DFT results

[HISS + transition-state theory with r²SCAN prefactors] interstitial H in amorphous InGaZnO4, 168-atom sample no. 3 (remark: a learned potential made the glass; the activation energy is too high, to judge by measurements; the highest saddle's energy is only estimated): activation energy of the defect diffusion coefficient, charge +1, 100–400 °C = 1.82 eV, log₁₀(D₀ / cm² s⁻¹) for charge state +1, 100–400 °C = -1.2
[HSE06 + transition-state theory with r²SCAN prefactors] interstitial H in a non-crystalline In-Ga-Zn mixed oxide (In:Ga:Zn = 3:2:1 by moles of metal), structure 4, 174 atoms per cell (remark: a learned potential made the glass; the activation energy is too high, to judge by measurements): activation energy of the defect diffusion coefficient, charge +1, 100–400 °C = 1.16 eV, log₁₀(D₀ / cm² s⁻¹) for charge state +1, 100–400 °C = -2.0
[HSE06 + transition-state theory with r²SCAN prefactors] V_O in a-In-Ga-O (In:Ga = 1:2), mean of the samples (remark: a learned potential made the glass; not checked against measurements): activation energy of the defect diffusion coefficient, charge +2, 100–400 °C = 1.47 eV
[HSE06 (relaxed in HSE06) + transition-state theory with r²SCAN prefactors] hydrogen interstitial (H_i) in amorphous Ga-Zn oxide with Ga:Zn = 1:5, mean of the samples (remark: a learned potential made the glass; the activation energy is too high, to judge by measurements): activation energy of the defect diffusion coefficient, charge +1, 100–400 °C = 1.25 eV